DFT results

With rev-vdW-DF2, we obtain for Ru(CO)<sub>3</sub> adsorbed on Ru(0001) with an O precoverage of 7.9 nm⁻² (1.02 nm² cell) a shortest bond from adsorbate Ru to surface Ru of 2.73 Å, a longest Ru-C bond length within the adsorbate of 1.92 Å and a C-O bond length within the adsorbate of 1.15 Å.